Crystal  Space group  Method  V/N [Å³ per atom]
orthorhombic AgAu₅Cu₁₀  Immm  r2SCAN meta-GGA  13.8
rhombohedral Cu₄GaTe₅  R3m  PET-OMAD-S (machine-learned potential)  25.5
triclinic Pd₃PtSe₆Te₂  P1  r²SCAN+D3(BJ)  21.0
orthorhombic InKS  Cmcm  r²SCAN+rVV10  29.0
orthorhombic AlGeSc  Cmcm  r2SCAN meta-GGA  17.9
cubic B₆Sr  Pm-3m  r2SCAN meta-GGA  10.5
Cs3RbF8  Immm  r2SCAN meta-GGA  20.5
tetragonal AlRu₂Ti  P4/mmm  PET-OMat-S (machine-learned potential)  14.1
monoclinic Br₂ClCs₂IPt  Pm  DFT (PBEsol)  40.7
MnFeGe  Pnma  DFT (PBEsol)  12.7
monoclinic GeN₈Si₃Sn₂  Cc  revPBE0  12.7
monoclinic BrCsHgI₂  P2₁/m  HSE06 hybrid DFT  51.4